Simulation summary

According to GGA-PBEsol, the coincidence interface of Ir(111) with N-terminated TiN(111) (domain-matched at 16:13 surface unit cells, 13.9° twist, TiN carrying strains of 0.8% and 0.8%) (remark: the same calculation in r2SCAN missed its lab check; an idealized interface) has a work of adhesion of 2.22 J/m² and a work of separation (each face keeping its interfacial atoms) of 2.96 J/m².
According to B2GP-PLYP-D3(BJ)//ωB97X-D3(BJ), the gas-phase ion-pair formation e⁻ + Sn(OH)(OiPr) → Sn(OiPr)⁺ + OH⁻ + e⁻ (remark: not checked against measurements) has a thermochemical threshold energy at 0 K of 8.56 eV.
According to r2SCAN meta-GGA, W_Si at the (011) twin boundary in C54 TiSi$_2$ (substitutional on the Si sublattice, 2.0 Å from the grain-boundary plane, coverage 1 atom per 1.13 nm², cell with a shortest and c longest) (remark: not checked against measurements) has a segregation energy from a substitutional site in bulk TiSi2 (negative if bound) of -0.07 eV.
According to r2SCAN meta-GGA, an O atom (bonded to 2 In and 2 Zn; 3.09 Å from the defect) at interstitial H (charge -1; as H on metal; nearest metals In at 1.8 Å, Zn at 1.9 Å, Ga at 2.7 Å, In at 2.9 Å and In at 3.3 Å) in amorphous indium gallium zinc oxide with an atomic ratio of In:Ga:Zn = 3:1:1 (remark: not checked against measurements; a learned potential made the glass; usually not the lowest form at this charge; without the cell's charged background, about 0.2 eV higher per unit of positive charge; with the core hole its sign may differ) has an initial-state O 1s binding-energy shift (relative to its element's mean in the defect-free film) of 0.04 eV and an initial-state O 1s binding-energy shift (relative to the same atom without the defect) of 0.02 eV.
At the rev-vdW-DF2 level, the OH adlayer on the N-terminated ε-TaN(10$\bar{1}$1) surface (cell cross-section 1.12 nm^2) (remark: the surface itself rearranges; at best metastable in rev-vdW-DF2; a forced packing, past saturation) shows a work function (14.3 per nm²) of 4.53 eV and a mean Bader charge per adsorbate (14.3 per nm²) of -0.54 e.
At the RPBE level, cubic boron nitride (F$\bar{4}$3m) (shear plane (111), shear direction [1$\bar{1}$0], remaining stresses zero) shows a true shear stress (at 21% shear strain) of 59.2 GPa, a true shear stress (at 24.5% shear strain) of 65.2 GPa, a true shear stress (at 28% shear strain) of 69.6 GPa and a true shear stress (at 29.8% shear strain) of 70.2 GPa.
According to r2SCAN+rVV10, HfO$_2$:(Lu,Nb) in the polar Pca2₁ phase, on 6.25% and 6.25% of cation sites respectively (zero external stress, one Hf$_{28}$Lu$_2$Nb$_2$O$_{64}$ SQS supercell, one domain, index 1 for the long axis and 3 for the polar axis, pointing along P relative to fluorite) (remark: not checked against measurements) has an elastic constant C44 of 95 GPa, an elastic constant C55 of 96 GPa and an elastic constant C66 of 137 GPa.
At the rev-vdW-DF2 level, the cleavage of chain-like *C6 into *CCCC and *C2 on the (211) facet of Ir (chain-C6: a chain of bare carbon atoms) shows a C-C distance in the transition state (breaking bond) of 1.93 Å, a magnitude of the transition state's imaginary frequency (rigid slab) of 440 cm-1, a net Bader charge on the adsorbate in the transition state of -1.23 e and a zero-point correction to the forward barrier of -0.06 eV.
At the r2SCAN meta-GGA level, B on O's site in monoclinic HfO2 (P21/c) (on the 4e site with 3 Hf + 1 O neighbours at a mean 2.19 Å) shows a distance from the B atom to its nearest neighbour, O (charge +5) of 1.45 Å, a displacement of the B atom from the lattice site (charge +5) of 2.24 Å, a distance from the B atom to its nearest neighbour, O (charge 0) of 1.48 Å, a displacement of the B atom from the lattice site (charge 0) of 1.17 Å, a distance from the B atom to its nearest neighbour, O (charge -1) of 1.57 Å and a displacement of the B atom from the lattice site (charge -1) of 1.15 Å.
At the r2SCAN meta-GGA level, a Ga atom (bonded to 5 O at 1.85 to 2.00 Å) in low-density non-crystalline InGaZnO$_4$ (mass density 4.75 g/cm³) (no defects, quench #1) (remark: such values missed their lab check; a learned potential made the glass) shows a quadrupole coupling C_Q of ⁷¹Ga of 17.2 MHz and a field-gradient asymmetry η of 0.33.
At the HSE06 (partly with r2SCAN force constants) + T-matrix and Boltzmann transport level, a Ca dopant on a Si site (CaSi) in 3C-silicon carbide (F$\bar{4}$3m) (+1 charge state with 3 unpaired e⁻, excluding scattering by free carriers) (remark: the same calculation in r2SCAN missed its lab check on dopants that give free carriers; the defect's scattering is probably a little low; leaves out scattering by the defect's spin or reorientation; may not be converged in the phonon mesh; from a small supercell, whose images affect the defect strongly) shows a lattice thermal conductivity at 300 K (1e17 defects/cm³) of 537 W/(m K), a lattice thermal conductivity at 300 K (1e18 defects/cm³) of 508 W/(m K), a lattice thermal conductivity at 300 K (1e19 defects/cm³) of 383 W/(m K) and a lattice thermal conductivity at 300 K (1e20 defects/cm³) of 162 W/(m K).
At the LDA on r2SCAN+rVV10 geometries level, an unsupported 8-cation-layer Hf$_{0.5}$Zr$_{0.5}$O$_2$ (011) slab cleaved from the monoclinic P21/c phase (hafnium planes alternating with zirconium planes, each surface having 2 oxygen atom(s) per 38 Å² cell replaced with 2 fluorine atoms apiece) (remark: not checked against measurements) shows a surface energy (mean of both faces, relative to the crystal and free HF and H2O at 0 K) of -0.40 J/m2, an energy relative to the bulk monoclinic (P21/c) phase and free HF and H2O at 0 K of -118.3 meV per cation, an energy change from the bare film (per O replaced by 2 F, taking up HF and giving off H2O, negative if favorable) of -2.534 eV and a magnitude of the difference between its faces' vacuum levels of 0.01 eV.
According to rev-vdW-DF2, the reaction CO2* → CO* + O* on Al/Rh-terminated RhAl(110) (remark: this method missed its lab check) has an activation barrier from the adsorbed reactant of 0.40 eV and an energy of the transition state relative to the gas-phase reactant of -0.09 eV.
According to r2SCAN meta-GGA, the Mg_Cu + O_i defect complex in cubic copper (Fm$\bar{3}$m) (separated by 4.07 Å, 1 host atom adjacent to both, 6 Cu around O, 108-site supercell) has a change in the relaxation volume on pairing of 0.4 Å³, a largest displacement of a host atom of 0.21 Å, a Bader charge of Mg of 1.53 e, a shortest Mg-Cu distance of 2.51 Å, a displacement of Mg off the lattice site of 0.03 Å and a Bader charge of O of -1.14 e.
According to CCSD(T)//ωB97X-D3(BJ), the reaction MoSF$_4$(g) + e⁻ → MoF$_4$⁺(g) + S(g) + 2e⁻ (remark: not checked against measurements; some of this molecule's thresholds have a large triples correction) has a thermochemical threshold energy at 0 K of 13.40 eV.
According to HSE06 + transition-state theory with a kT/h prefactor, a Si dangling bond (backed by three Si, a centre of the Pb family) near the interface of SiO$_2$/Si(001) (model 2) (1.2 Å into the Si from interface 2, total charge 0, reaction: Si-H + HF → Si-F + H2) (remark: one path at one site in one model; more than one step, with one saddle converged; the products have a lower arrangement; not checked against measurements) has a log10 of the zero-point-corrected reverse rate per second (at 125 °C) of -10.9 and a log10 of the zero-point-corrected reverse rate per second (at 400 °C) of -1.0.
According to r2SCAN + transition-state theory with r2SCAN vibrations, tetragonal Al$_3$Os$_2$ (I4/mmm) (stoichiometric compound) (remark: this method missed its lab check on diffusion in compounds; uses lower magnetic states in which it wasn't relaxed; a lower path may exist) has a Arrhenius activation energy at 300 °C of the net-transport (not tracer) diffusivity of Al (along c) of 4.74 eV, a log10 of the net-transport (not tracer) diffusivity of Al in cm²/s at 100 °C (along c) of -64.1, a log10 of the net-transport (not tracer) diffusivity of Al in cm²/s at 300 °C (along c) of -41.8, a log10 of the net-transport (not tracer) diffusivity of Al in cm²/s at 400 °C (along c) of -35.6, a prefactor of the net-transport (not tracer) diffusivity of Al (along c) of 0.7 cm²/s and an activation volume of the net-transport (not tracer) diffusivity of Al (along c) of 1.11 atomic volumes.
According to rev-vdW-DF2//r2SCAN+rVV10, the ligand transfer F* + SiCl2(CH3)2 → Cl* + SiFCl(CH3)2, which hands Cl to a top Mg atom (originally bonded to 5 F) on (110) facet of MgF$_2$ (1.58 nm^2 surface supercell) (remark: not checked against measurements; the ligand ends on another atom) has a reaction energy (from the separated reactants to the separated products) of -0.01 eV and a desorption energy of the gaseous product of 0.67 eV.
At the r2SCAN+rVV10 level, Be and Sn co-doped wurtzite GaN (16.7% and 16.7% of cation sites, respectively) (no applied stress, one SQS realization with cell contents Ga$_{32}$Be$_8$Sn$_8$N$_{48}$) (remark: not checked against measurements) shows a static permittivity perpendicular to c (at fixed strain) of 10.68 and a static permittivity along c (at fixed strain) of 11.92.
At the r2SCAN+rVV10 level, Fe single atom on pristine 1T-phase HfSe$_2$ monolayer, free-standing (remark: this method missed its lab check) shows a binding energy (at its deepest site, against the free atom, positive if bound) of 3.36 eV, an energy relative to the free atom (at the transition state for passing through) of -1.14 eV, an energy relative to bulk Fe (at its deepest site) of 1.53 eV and an energy relative to bulk Fe (at the transition state for passing through) of 3.74 eV.
According to optB88-vdW//rev-vdW-DF2, Rh(C2H4)2Cp adsorbed on Rh(111) (remark: the same calculation in rev-vdW-DF2 missed its lab check on binding energies) has a harmonic free energy of adsorption at 10 Pa (200 °C) of -0.07 eV, a harmonic free energy of adsorption at 10 Pa (300 °C) of 0.20 eV and a harmonic free energy of adsorption at 10 Pa (400 °C) of 0.47 eV.
At the r2SCAN molecular dynamics level, the recoil ejection of NH from the surface of rearranged form of amorphous Si3N4 with F and NH (kick along the outward normal to the group NH as a whole, which has 2 N-Si bonds to the surface and whose N lies 0.68 Å below the highest atom, 1.16 nm² cell at 0 K) (remark: not checked against measurements; a learned potential made the glass; the threshold for a recoil of one of its atoms alone could be quite different) shows a threshold recoil energy of 8.44 eV and a ratio of the threshold recoil energy to the frozen-atom removal energy of 1.23.
According to rev-vdW-DF2, BO adsorbed on Ru(0001) (remark: this method missed its lab check) has a formation energy (against BH3(g), H2O(g) and H2(g)) of -2.18 eV.
According to r2SCAN-D4/SMD//B3LYP-D4, the aqueous cleavage of the Si-Si bond of SiH(GeH3)2-SiH3 (a cluster model of SiGe) by HF (3 further explicit waters, etchant at 1 mol/L, direct path with no adduct) (remark: this method missed its lab check; the change with temperature is unreliable) has a log10 of the Eyring rate per bond in s⁻¹ (80 °C, 1 mol/L of etchant) of -6.4.
According to HSE06 hybrid DFT, Ga migration by the interstitial mechanism in anatase TiO2 (I41/amd) (path: the lowest for long-range travel, charge +3) (remark: not checked against measurements) has a migration barrier of 0.90 eV, a migration volume (positive if pressure raises the barrier) of -0.2 Å³, a slope of the migration barrier with tensile biaxial strain in the (001) plane of 20 meV/%, a slope of the migration barrier with tensile strain under uniaxial stress along [100] (minimum over orientations) of -53 meV/% and a slope of the migration barrier with tensile strain under uniaxial stress along [100] (maximum over orientations) of 70 meV/%.
According to r2SCAN ΔSCF, a C–N defect pair (CO–NO) in cubic indium(III) oxide (charge +3, atom: N with 1 C at 1.29 Å and 3 In at 2.22 to 2.42 Å, part of the defect) (remark: such values missed their lab check) has a core-level N 1s binding-energy shift (relative to N on O's site at charge -1) of 3.46 eV, an initial-state part of the N 1s shift (relative to N on O's site at charge -1) of 2.70 eV and a final-state (screening) part of the N 1s shift (relative to N on O's site at charge -1) of 0.76 eV.
According to r2SCAN meta-GGA, a free-standing wire, 0.96 nm across and running along [0001], of hexagonal molybdenum phosphide (P$\bar{6}$m2) (wire stoichiometry Mo$_8$P$_8$, 16 atoms in the 1D unit cell, temperature 300 K, axial current flow) (remark: not checked against measurements; magnetic here, unlike the bulk, perhaps spuriously; functionals differ widely on its moments) has a ballistic conductance (Fermi level shifted by -0.2 eV) of 5.51 G₀, a ballistic conductance (Fermi level shifted by -0.1 eV) of 4.56 G₀, a ballistic conductance (Fermi level shifted by +0.1 eV) of 4.19 G₀ and a ballistic conductance (Fermi level shifted by +0.2 eV) of 4.71 G₀.
According to r2SCAN+rVV10, one NO molecule in Si$_{32}$P$_4$O$_{74}$ supercell representing PSG with Si/P = 8 (at rest in the lowest-energy site of one cell, centered 2.89 Å from the nearest atom of the pristine glass, shortest contact N–O 2.70 Å) (remark: the glass is a bond-switching model; the search can miss sites where the gas takes an electron or reacts) has a Bader charge of the molecule of -0.03 e, a share of the free molecule's spin that stays on it of 0.97, a bond length in the molecule of 1.167 Å, a largest displacement of an atom of the glass of 0.09 Å and a strain energy of the glass of 0.02 eV.
At the ωB97M-V//ωB97X-D3(BJ) level, the dissociation of gaseous CrOBr$_3$⁺ into CrOBr$_2$ and Br⁺ (remark: not checked against measurements; unsure, as CCSD(T) disagrees; the double hybrid and the other functionals disagree; a ground state's spin is unsure) shows a dissociation energy at 0 K of 3.17 eV.
According to RPBE + transition-state theory with r2SCAN vibrations, monoclinic AlAu (P2$_1$/m) (stoichiometric compound, cell setting with β = 92°) (remark: the same calculation in r2SCAN missed its lab check on diffusion in compounds; a lower path may exist) has a Arrhenius activation energy at 300 °C of the net-transport (not tracer) diffusivity of Au (along b) of 1.40 eV, a log10 of the net-transport (not tracer) diffusivity of Au in cm²/s at 100 °C (along b) of -20.6, a log10 of the net-transport (not tracer) diffusivity of Au in cm²/s at 300 °C (along b) of -14.1 and a log10 of the net-transport (not tracer) diffusivity of Au in cm²/s at 400 °C (along b) of -12.2.
According to harmonic transition-state theory on rev-vdW-DF2, loss of one H atom from adsorbed CHNH to the surface, forming CNH* and H*, on Si-terminated TaSi$_2$(10$\bar{1}$2) (remark: this method missed its lab check on barriers; the surface itself rearranges) has a log10 of the forward rate constant in s⁻¹ (200 °C) of 3.0, a log10 of the forward rate constant in s⁻¹ (300 °C) of 4.9, a log10 of the forward rate constant in s⁻¹ (400 °C) of 6.2 and a log10 of the backward rate constant in s⁻¹ (300 °C, per site at unit coverages) of 4.6.
At the HISS level, a Si dangling bond (backed by two Si and one Ge, a model of the Pb1 centre) near the interface of SiO$_2$/Si$_{0.75}$Ge$_{0.25}$(001) strained to Si (1.0 Å into the Si0.75Ge0.25 from interface 1, total charge -1, reaction: Si-H + H in a bond of the channel → bare Si + H2) (remark: one path at one site in one model; the bonds that change differ from those named; the reactants have a lower arrangement; the products have a lower arrangement; the same calculation in HSE06 missed its lab check) shows a reaction energy (final less initial state) of 0.21 eV.